Calculations on HfZr2Nb2N5 (space group R3m, #160) ([0001] axis strained uniaxially by +1%) with r2SCAN meta-GGA yield a D(E) averaged from about 0.2 eV below to about 0.2 eV above E_F of 0.337 states/eV per atom, a strain energy per atom of 0.990 meV/atom and a σ_uniaxial (tensile > 0) of 2.995 GPa.
With DFT-LDA, we obtain for HfZr4N5 (space group R-3m) (+2% biaxial strain in the (0001) plane, other dimensions held) a D(E) averaged from about 0.2 eV below to about 0.2 eV above E_F of 0.353 states/eV per atom.
Calculations on rutile VO2 (space group P42/mnm, #136) ([100] axis strained uniaxially by +2%) with DFT-LDA yield a D(E) averaged from about 0.2 eV below to about 0.2 eV above E_F of 0.683 states/eV per atom, a DOS spin polarization near E_F of 42.36 % and a maximum atom-resolved spin moment of 0.825 Bohr magnetons.
With WC, we obtain for MnSnSe3 (space group R3, #146) ([0001] axis strained uniaxially by +2%) a D(E) averaged from about 0.2 eV below to about 0.2 eV above E_F of 0.414 states/eV per atom, a DOS spin polarization near E_F of 13.54 % and a maximum atom-resolved spin moment of 4.121 Bohr magnetons.
Calculations on Li4Au2PbSn (space group R3m, #160) with GGA-PBE yield a D(E) averaged from about 0.2 eV below to about 0.2 eV above E_F of 0.245 states/eV per atom.
With r2SCAN meta-GGA, we obtain for FePdNi2 (space group R3m) (-3% uniaxial strain along [0001]) a D(E) averaged from about 0.2 eV below to about 0.2 eV above E_F of 1.021 states/eV per atom, an average Fermi velocity of 3.079 10⁵ m/s, a DOS spin polarization near E_F of -72.73 %, a maximum atom-resolved spin moment of 3.048 Bohr magnetons, a strain energy per atom of 10.12 meV/atom and a σ_uniaxial (tensile > 0) of -8.465 GPa.
With vdW-DF-C09, we obtain for Ir6AgNi (space group P-6m2, #187) a D(E) averaged from about 0.2 eV below to about 0.2 eV above E_F of 1.915 states/eV per atom, a DOS spin polarization near E_F of -4.08 % and a maximum atom-resolved spin moment of 0.247 Bohr magnetons.
With DFT-LDA, we obtain for VSnTe4 (space group P-3m1, #164) a D(E) averaged from about 0.2 eV below to about 0.2 eV above E_F of 0.762 states/eV per atom, a DOS spin polarization near E_F of 54.47 % and a maximum atom-resolved spin moment of 1.487 Bohr magnetons.
Calculations on Mo3Sb2 (space group R-3m, #166) with GGA-PBE yield a D(E) averaged from about 0.2 eV below to about 0.2 eV above E_F of 0.766 states/eV per atom.
Calculations on Cr3RuCN3 (space group P3m1) (on the lattice of Mo3RuCN3) with GGA-PBEsol yield a D(E) averaged from about 0.2 eV below to about 0.2 eV above E_F of 0.676 states/eV per atom, a DOS spin polarization near E_F of 10.98 % and a maximum atom-resolved spin moment of 1.548 Bohr magnetons.
With DFT-LDA, we obtain for CoNi3Ge4 (space group Pm, #6) ([001] axis strained uniaxially by -3%) a D(E) averaged from about 0.2 eV below to about 0.2 eV above E_F of 0.342 states/eV per atom.
With r2SCAN meta-GGA, we obtain for ordered W0.5Mo0.5C (space group Pmm2, #25) ([010] axis strained uniaxially by +1.6%) a D(E) averaged from about 0.2 eV below to about 0.2 eV above E_F of 0.170 states/eV per atom, an average Fermi velocity of 4.948 10⁵ m/s, a strain energy per atom of 4.693 meV/atom and a σ_uniaxial (tensile > 0) of 8.950 GPa.
With PBEsol+SOC, we obtain for delta′-NbN (space group P63/mmc, #194) a D(E) averaged from about 0.2 eV below to about 0.2 eV above E_F of 0.209 states/eV per atom and an average Fermi velocity of 4.449 10⁵ m/s.
Calculations on TaN (space group P63/mmc) (-1.5% biaxial strain in the (11-20) plane, other dimensions held) with r2SCAN meta-GGA yield a D(E) averaged from about 0.2 eV below to about 0.2 eV above E_F of 0.141 states/eV per atom, a strain energy per atom of 13.56 meV/atom and a mean in-plane stress σ_∥ (positive = tensile) of -13.66 GPa.
Calculations on In2PbP2 (space group Cmcm) (-0.8% uniaxial strain along [100]) with GGA-PBEsol (remark: doubtful: the k-mesh, or the interpolation on it, may be too coarse) yield a D(E) averaged from about 0.2 eV below to about 0.2 eV above E_F of 0.289 states/eV per atom.
Calculations on FeCo3 (space group Pm-3m, #221) with r2SCAN+rVV10 yield a D(E) averaged from about 0.2 eV below to about 0.2 eV above E_F of 0.572 states/eV per atom, a DOS spin polarization near E_F of -56.95 %, an isotropic shear modulus μ (Hill approximation) of 71.68 GPa, a Hill-averaged Young's modulus of 192.9 GPa, an elastic constant C11 of 240.6 GPa and an elastic constant C12 of 191.5 GPa.
With r2SCAN meta-GGA, we obtain for VWO5 (space group I4mm, #107) (at 7.5 gigapascals) a D(E) averaged from about 0.2 eV below to about 0.2 eV above E_F of 0.295 states/eV per atom.
With rev-vdW-DF2, we obtain for Ni2OSBr2 (space group Pmm2, #25) (at 3 gigapascals) a D(E) averaged from about 0.2 eV below to about 0.2 eV above E_F of 0.481 states/eV per atom, a DOS spin polarization near E_F of 17.61 % and a maximum atom-resolved spin moment of 0.353 Bohr magnetons.
Calculations on TiNbAl6 (space group C2/m, #12) (+2% (100) biaxial strain, out-of-plane dimension fixed) with GGA-PBE yield a D(E) averaged from about 0.2 eV below to about 0.2 eV above E_F of 0.347 states/eV per atom.
Calculations on Mg2CdPb (space group Pmm2, #25) (biaxial ε_∥ = -3%, (100) plane) with GGA-PBE (remark: doubtful: the k-mesh, or the interpolation on it, may be too coarse) yield a D(E) averaged from about 0.2 eV below to about 0.2 eV above E_F of 0.399 states/eV per atom and an average Fermi velocity of 9.464 10⁵ m/s.
With WC, we obtain for Pd3AgCu2Sn2 (space group Pm, #6) (biaxial ε_∥ = +1.6%, (001) plane) a D(E) averaged from about 0.2 eV below to about 0.2 eV above E_F of 0.401 states/eV per atom, a strain energy per atom of 4.121 meV/atom and a mean in-plane stress σ_∥ (positive = tensile) of 2.528 GPa.
With GGA-PBEsol, we obtain for AuCu3-type YIn3 a D(E) averaged from about 0.2 eV below to about 0.2 eV above E_F of 0.445 states/eV per atom.
Calculations on L10 NiZn (space group P4/mmm, #123) ([110] axis strained uniaxially by -1%) with optB88-vdW yield a D(E) averaged from about 0.2 eV below to about 0.2 eV above E_F of 0.315 states/eV per atom, a strain energy per atom of 0.388 meV/atom and a σ_uniaxial (tensile > 0) of -1.075 GPa.
With GGA-PBEsol, we obtain for InGa2SbBi2 (space group P3m1) (-0.75% biaxial strain in the (0001) plane) a D(E) averaged from about 0.2 eV below to about 0.2 eV above E_F of 0.074 states/eV per atom, a strain energy per atom of 1.021 meV/atom and a mean in-plane stress σ_∥ (positive = tensile) of -0.659 GPa.
With GGA-PBEsol, we obtain for SrAg2Ga (space group R-3m, #166) (at the lattice parameters of SrCu2Ga) a D(E) averaged from about 0.2 eV below to about 0.2 eV above E_F of 0.459 states/eV per atom and an average Fermi velocity of 7.333 10⁵ m/s.
Calculations on FePdB2 (space group Amm2) with GGA-PBEsol yield a D(E) averaged from about 0.2 eV below to about 0.2 eV above E_F of 0.403 states/eV per atom, an average Fermi velocity of 3.604 10⁵ m/s, a DOS spin polarization near E_F of -10.46 % and a maximum atom-resolved spin moment of 1.359 Bohr magnetons.
Calculations on Hf3ZrC2N2 (space group I4/mmm, #139) (biaxial ε_∥ = -0.75%, (001) plane) with GGA-PBEsol yield a D(E) averaged from about 0.2 eV below to about 0.2 eV above E_F of 0.220 states/eV per atom, a strain energy per atom of 2.912 meV/atom and a mean in-plane stress σ_∥ (positive = tensile) of -5.143 GPa.
With DFT-LDA, we obtain for CrMnO4 (space group Cmmm, #65) a D(E) averaged from about 0.2 eV below to about 0.2 eV above E_F of 0.445 states/eV per atom, a DOS spin polarization near E_F of -53.39 % and a maximum atom-resolved spin moment of 2.220 Bohr magnetons.
Calculations on PbHgTe2 (space group R-3m, #166) (at 4 gigapascals) with optB88-vdW yield a D(E) averaged from about 0.2 eV below to about 0.2 eV above E_F of 0.355 states/eV per atom and an average Fermi velocity of 7.159 10⁵ m/s.
Calculations on Si4GeSn3 (space group Cmm2) with GGA-PBEsol yield a D(E) averaged from about 0.2 eV below to about 0.2 eV above E_F of 0.040 states/eV per atom.
With GGA-PBEsol, we obtain for Sr2TiVO6 (space group P4/mmm, #123) (+1.5% shear, axes [100] and [001]) a D(E) averaged from about 0.2 eV below to about 0.2 eV above E_F of 0.258 states/eV per atom, a DOS spin polarization near E_F of 34.93 %, a maximum atom-resolved spin moment of 0.499 Bohr magnetons, a strain energy per atom of 0.932 meV/atom and a shearing stress of 1.733 GPa.
With GGA-PBE, we obtain for rock-salt GaP a D(E) averaged from about 0.2 eV below to about 0.2 eV above E_F of 0.554 states/eV per atom, an average Fermi velocity of 8.047 10⁵ m/s, an isotropic shear modulus μ (Hill approximation) of 31.12 GPa, a Hill-averaged Young's modulus of 83.51 GPa and a ΔE relative to Pa-3 of 238.5 meV/atom. As measured, GaP (F-43m) has a shear modulus of 56 GPa (polycrystal, 298 K) and a Young's modulus of 139 GPa (polycrystal, 298 K).